Simulation summary

With r2SCAN on r2SCAN+rVV10 geometries, we obtain for an m-Hf0.5Zr0.5O2 (-101) slab in vacuum (P21/c, 8 cation layers) (hafnium and zirconium occupying alternate planes, 3 HF added to each face of the 35 Å² cell) (remark: not checked against measurements; sensitive to the arrangement of H) a vacuum-level difference ΔE_vac between the two sides (absolute value) of 0.00 eV.